First-principles data

When an O atom (bonded to 1 In, 1 Ga and 1 Zn at 1.81 to 2.29 Å) in InGaZnO<sub>4</sub> in a low-density amorphous state at 5.24 g/cm³ (pristine structure from quench run 7) is calculated with LAK on r²SCAN geometries (remark: such values missed their lab check; a learned potential made the glass), the ¹⁷O NMR quadrupolar coupling parameter C_Q is 4.88 MHz.